* amorphous SiO2 surface with an OH density of 4.1 nm⁻², reaction O-H* + AlMe2(OiPr) → O-AlMe(OiPr)* + CH4 (AlMe2(OiPr) = isopropoxodimethylaluminium), 1.45 nm² cell: optB88-vdW//r2SCAN+rVV10 (remark: r2SCAN+rVV10 missed its lab check on barriers; one patch of a glass that a learned potential made; the slab has a lower form) transition-state level, with the zero of energy at the separated reactants -1.14 eV
* polar orthorhombic HfO2 (space group Pca2₁), stress-free, uniform polarization reversal with the polar and spacer layers swapping roles: r2SCAN+rVV10 (remark: not checked against measurements) half of the polarisation reversal 2P_s along the c-axis 53.9 μC cm⁻²
* the gas-phase ion-pair formation e⁻ + In(OEt) → In⁺ + OEt⁻ + e⁻: r2SCAN-D4//ωB97X-D3(BJ) (remark: not checked against measurements) thermochemical threshold at 0 K 7.67 eV
* Ga2O3 in the amorphous phase, O atom (bonded to 4 Ga; 2.77 Å from the defect) at interstitial H (charge -1; as H on metal; nearest metals Ga at 1.6 Å, Ga at 2.8 Å, Ga at 2.9 Å, Ga at 3.0 Å and Ga at 3.2 Å): HSE06 on r2SCAN geometries (remark: such values missed their lab check; a learned potential made the glass; usually not the lowest form at this charge) ¹⁷O quadrupole coupling C_Q (eQV_zz/h) 3.32 MHz
* amorphous InGaZnO4, Ga atom (with a share of the trapped electrons; neighbours O at 1.86, 1.89 and 1.91 Å; nearest metal Ga at 2.71 Å; 1.53 Å from the defect) at an O vacancy (charge 0; the missing O was bonded to 1 In, 2 Ga and 1 Zn; nearest metals Ga at 1.5 Å, Ga at 1.7 Å, Zn at 2.2 Å, In at 2.4 Å and Ga at 3.5 Å): r2SCAN ΔSCF (remark: not checked against measurements; a learned potential made the glass) core-electron binding energy shift ΔCEBE of Ga 2p from the Ga mean in the defect-free film -0.51 eV
* clean (0001) facet of Ru, tetrakis(ethylmethylamido)hafnium adsorbed on a full inhibitor layer of acetic acid (bound by AcOH → C2H3O2* + ½ H2; 7.6 per nm²), less one molecule per cell,, 1.57 nm² cell: r2SCAN+rVV10 (remark: not checked against measurements) E_ads of the molecule (negative = bound) -0.74 eV
* transfer of one hydrogen atom from CHC* to the surface, leaving C2*, on Co/Si-terminated CoSi(100) with Si preadsorbed at an areal density of 13.7 nm⁻², 1.17 nm² cell: harmonic transition-state theory on r2SCAN+rVV10//rev-vdW-DF2 (remark: the same calculation in rev-vdW-DF2 missed its lab check on clean surfaces' barriers; the surface itself rearranges; the layer rearranges into a higher form than its reference, and a lower one may exist; the slab's lower magnetic state isn't used) log10 of the reverse rate constant in s⁻¹ at 300 °C, per site at unit coverages 2.5
* pair of neutral Ni and Cd atoms in vacuum, lowest electronic state found, relative to the separate atoms: scalar-relativistic CCSD(T) (remark: not checked against measurements; less sure, as one determinant describes the pair poorly) interaction energy ΔE_int at 1.4 Å 25.35 eV, interaction energy ΔE_int at 1.5 Å 16.26 eV, interaction energy ΔE_int at 1.6 Å 10.23 eV
* Ir4Si5 (space group #11): optB88-vdW//rev-vdW-DF2 ΔfH at T = 298 K within the harmonic approximation -0.582 eV atom⁻¹
* aqueous cleavage of the Si-Si bond of SiF-Si at a corner of a ten-atom cage cut from silicon and capped with H, as on a (111) face (a cluster model of silicon) by water, 3 further explicit waters, in pure water, associative path: B3LYP-D4/C-PCM (remark: this method missed its lab check; a lower path may exist) rise in G at 25 °C evaluated between the same two points as the ωB97M-V barrier 119.2 kJ mol⁻¹
* surface-bound Al(C2H5)2Cl on aluminum-terminated Al3Ta(110): detailed balance with unit sticking on r2SCAN+rVV10//rev-vdW-DF2 (remark: the same calculation in rev-vdW-DF2 missed its lab check on binding energies; some starts fell apart, so it may be short-lived) log10 of the thermal desorption rate constant k_des in s⁻¹ at 200 °C -0.8, log10 of the thermal desorption rate constant k_des in s⁻¹ at 300 °C 2.5, log10 of the thermal desorption rate constant k_des in s⁻¹ at 400 °C 4.8
* single palladium adatom on the palladium/silicon-terminated (11-21) face of Fe2P-structured Pd2Si, top atoms shifted to the lowest form found in the cut's own cell: RPBE + transition-state theory with r2SCAN vibrations (remark: the same calculation in r2SCAN missed its lab check on pure metals' adatoms; the vibrations may not be converged with the k-points; the crystal distorts easily, so it may depend on the cell; may be far off, as the crystal is nearly unstable; the path runs obliquely to this direction) log10 D of the defect itself, not weighted by its concentration, in cm²/s at 300 °C along [11-2] -7.2, log10 of the surface-layer thickness–diffusivity product for mass transport (δD, cm^3 s^-1), 100 °C, along [11-2], at exact stoichiometry -26.0, log10 of the surface-layer thickness–diffusivity product for mass transport (δD, cm^3 s^-1), 300 °C, along [11-2], at exact stoichiometry -20.0, log10 of the surface-layer thickness–diffusivity product for mass transport (δD, cm^3 s^-1), 400 °C, along [11-2], at exact stoichiometry -18.3
* gaseous BiCl2(NHtBu): PBE0-D3(BJ) min. d(Bi-Cl) (central atom–ligand) 2.439 Å, longest bismuth-chlorine distance from centre to ligand 2.480 Å, Bi-N internuclear separation (center-ligand) 2.090 Å, IAO net atomic charge on the central bismuth atom 1.14 e, QTAIM atomic charge q(Bi) at the central atom 1.54 e
* amorphous oxide with a metal composition of In:Ga:Zn = 1:3:2, Zn atom (bonded to 4 O at 1.91 to 2.06 Å), defect-free, quenched sample 4: r²SCAN (remark: such values missed their lab check; a learned potential made the glass) ⁶⁷Zn quadrupole coupling C_Q (eQV_zz/h) 21.9 MHz, η (EFG) 0.78
* TiCp adsorbed on Al-terminated Al3Ti(110): optB88-vdW//rev-vdW-DF2 (remark: the same calculation in rev-vdW-DF2 missed its lab check) ΔEf (vs. Ti(s), CH4(g), H2(g)) 3.93 eV
* thermal ALD of NiSi2 on Si-terminated NiSi2(111) from Ni(tmeda)Cl2, then Si2Cl6, then H2, doses: 10 Pa for 2 s then 100 Pa for 10 s then 100 Pa for 10 s, with 5 s purges, tmeda: tetramethylethylenediamine: a mean-field microkinetic model on rev-vdW-DF2 (worse than guessing on published processes) (remark: this model missed its lab check; growth from the precursor alone may be false; the model has no sink for the precursor's carbon, so any that stays limits growth; some by-products' volatility is assumed; saturation is unsure, as dense layers rebuild the surface; no growth of NiSi2; that may be false, as this functional puts deposition too far uphill) net Ni loading per cycle at T = 100 °C 0.00 atoms/nm², net Si loading per cycle at T = 100 °C 0.00 atoms/nm², net Ni loading per cycle at T = 200 °C 0.00 atoms/nm², net Si loading per cycle at T = 200 °C 0.00 atoms/nm²
* hydrogen-passivated Si0.5Ge0.5(100)-2×1 surface with a single H bonded to every dimer atom, etch step (*Ge)(*GeH)(*Si)SiH + HF(g) → (*GeH)(*Si)SiHF + *GeH (HF breaking the Si-Ge back bond), at the Si that starts bonded to H at 1.49, Si at 2.36, Ge at 2.40 and Ge at 2.45 Å, whose 2.40 Å bond breaks, 1.22 nm² cell: transition-state theory on HSE06-D3(BJ)//r2SCAN+rVV10 (remark: r2SCAN+rVV10 missed its lab check on barriers; one random arrangement of the alloy) log₁₀ of the barrier-crossing rate (s⁻¹ per free site) from the gas phase at 25 °C and 1 Torr -20.7, log₁₀ of the barrier-crossing rate (s⁻¹ per free site) from the gas phase at 250 °C and 1 Torr -10.4, log₁₀ of the barrier-crossing rate (s⁻¹ per free site) from the gas phase at 600 °C and 1 Torr -4.9, log₁₀[k(25 °C)/s⁻¹] for reaction from the adsorbed complex -14.5, log₁₀[k(250 °C)/s⁻¹] for reaction from the adsorbed complex -3.2
* native copper oxide modeled as Cu2O(100) with 5.6 bridging OH nm⁻², reaction Ru(EtCp)2 → C14H17Ru* + H* (by C-H scission, and then H2O leaves to the gas; Ru(EtCp)2 = bis(ethylcyclopentadienyl)ruthenium) at a full inhibitor layer of acetylacetone (enol) (bound by Hacac + OH* → C5H7O2* + H2O; 2.8 per nm²), 1.43 nm² cell, gas at 10 Pa: transition-state theory on r2SCAN+rVV10 (remark: not checked against measurements; with estimated vibrations) Arrhenius activation energy of the reaction from the adsorbed state at 250 °C 2.69 eV, log10 of the prefactor of the reaction from the adsorbed state in s⁻¹ at 250 °C 14.0, common logarithm of the forward reaction rate coefficient (per second, from the adsorbed state) at 250 °C -11.9, base-10 logarithm of the reverse rate coefficient in s⁻¹ at 250 °C 7.3, Ea for desorption of the gaseous product (Arrhenius, 250 °C) 1.53 eV, log10 of the pre-exponential of the product desorption step in s⁻¹ at 250 °C 16.5
* gaseous CH3CH(OH)CH2NCH2, 10 Pa in 100 Pa of N2: unimolecular rate theory on ωB97M-V//PBE0-D3(BJ) (remark: this method missed its lab check on main-group rates; faster routes may be missing) log10(k_max / s⁻¹) for total one-step unimolecular decomposition at 100 °C, with k_max an upper bound -23.0, log10(k_max / s⁻¹) for total one-step unimolecular decomposition at 200 °C, with k_max an upper bound -14.4, log10(k_max / s⁻¹) for total one-step unimolecular decomposition at 300 °C, with k_max an upper bound -8.3, log10(k_max / s⁻¹) for total one-step unimolecular decomposition at 400 °C, with k_max an upper bound -4.1, temperature for an upper-limit total one-step unimolecular decomposition rate of 0.01 s⁻¹ 465 °C
* Mg substituting for Ta in amorphous Ta36Si14N50, mean over sites: r²SCAN (remark: a learned potential made the glass) QB(Mg) 1.69 e, Bader volume of Mg 4.7 Å3, atomic magnetic moment of Mg 0.0 Bohr magnetons, nearest-neighbor distance of Mg 2.06 Å
* wurtzite AlN with 16.7% Mg and 16.7% Zr on the cation sublattice, stress-free, one quasi-random Al32Mg8Zr8N48 cell, single domain: r2SCAN+rVV10 (remark: not checked against measurements) stiffness coefficient C11 306 GPa, stiffness coefficient C12 140 GPa, stiffness coefficient C13 122 GPa, stiffness coefficient C33 233 GPa, stiffness coefficient C44 98 GPa
* SiF4* on Si-terminated t-MoSi2(112): RPBE//rev-vdW-DF2 (remark: the same calculation in rev-vdW-DF2 missed its lab check) Ead (negative = bound) 0.08 eV, E_f [HF(g)/SiH4(g)/H2(g) reference] -4.56 eV
* amorphous Al2O3 surface with an OH density of 7.2 nm⁻², reaction O-H* + MoCp2H2 → O-MoH2(C5H5)* + CpH (MoCp2H2 = bis(cyclopentadienyl)dihydridomolybdenum), 1.11 nm² cell: rev-vdW-DF2//r2SCAN+rVV10 (remark: not checked against measurements; one patch of a glass that a learned potential made; the slab has a lower form) ΔE_rxn (separated reactants → adsorbed products) -0.02 eV, E(separated products) − E(separated reactants) 0.61 eV, desorption energy E_des of the gas-phase product 0.63 eV
* elementary step Ta(HBr)(NH2)Br4(ad) → Ta(NH2)Br4(ad) + HBr(ad) on ε-TaN(10-11) terminated by N atoms: harmonic transition-state theory on optB88-vdW//rev-vdW-DF2 (remark: the same calculation in rev-vdW-DF2 missed its lab check on barriers; only an estimate, as no saddle converged; a reactant or product has no intact minimum; further bonds break past the saddle) log10 of the forward rate constant in s⁻¹ at 200 °C 12.4, log10 of the forward rate constant in s⁻¹ at 300 °C 12.4, log10 of the forward rate constant in s⁻¹ at 400 °C 12.4
* the gas-phase dissociative electron attachment e⁻ + NbOF2 → NbF2 + O⁻: r2SCAN-D4//ωB97X-D3(BJ) (remark: not checked against measurements) thermochemical threshold at 0 K 5.87 eV
* GaMe3 adsorbed on β-Si3N4(0001) with 6.0 OH and 6.0 NH per nm², coverage 0.67 per nm², intact: RPBE-D3//r2SCAN+rVV10 (remark: not checked against measurements; the surface is metastable, as it has a lower form) energy of adsorption, negative when adsorption is favorable -0.59 eV
* ZrO2 (Pca2₁) doped with Ce at 12.5% of the cation sublattice, (001) film at +2% biaxial strain, one quasi-random Zr28Ce4O64 cell, single domain, axis 1 the long one and 3 along the polarization as counted from fluorite: r²SCAN (remark: not checked against measurements) stiffness coefficient C44 73 GPa, stiffness coefficient C55 47 GPa, stiffness coefficient C66 79 GPa
* Si(001)-(2×1):H at an in-plane strain of −3.0%, reaction SiCl2(g) + H* → SiHCl2* (insertion in a surface bond) at a surface Si atom, 2.22 nm² cell: RPBE//r2SCAN+rVV10 (remark: not checked against measurements) activation barrier from the adsorbed state 0.42 eV, ΔE‡ measured from the infinitely separated reactants 0.81 eV, reverse reaction barrier 1.86 eV, ΔE‡_overall, largest rise from any state to a subsequent one 0.81 eV
* the gas-phase dissociation Mo(C4H6)(CO)3 → Mo(CO)3 + 1,3-C4H6, ligand: butadiene: r2SCAN-D4//ωB97X-D3(BJ) (remark: not checked against measurements) BDE at 0 K 2.33 eV
* GaN (gallium(III) nitride), substitutional chromium on the gallium site, net spin 3 μB at charge 0 and 4 μB at charge -1: HISS + one-dimensional multiphonon theory with HSE06 coupling (remark: such values missed their lab check badly, and real capture can be far faster) direct MPE electron capture cross section at room temperature (initial charge 0) 3.8e-16 cm²
* gas-phase reaction PF4 → PF3 + F: PBE0-D3(BJ) bond dissociation enthalpy at 298 K 241.9 kJ mol⁻¹, ΔS of reaction at T = 298 K and p = 1 bar 129 J/(mol K)
* the reaction (CH3)2NNH2* → N(CH3)2* + NH2* on Mo/N-terminated β-Mo2N(001): harmonic transition-state theory on RPBE//rev-vdW-DF2 log10 of the forward rate constant in s⁻¹ at 200 °C 11.5, log10 of the forward rate constant in s⁻¹ at 300 °C 11.8, log10 of the forward rate constant in s⁻¹ at 400 °C 12.0, log10 of the reverse rate constant in s⁻¹ at 300 °C, per site at unit coverages -4.7, reactive sticking coefficient at 300 °C (log10) -2.2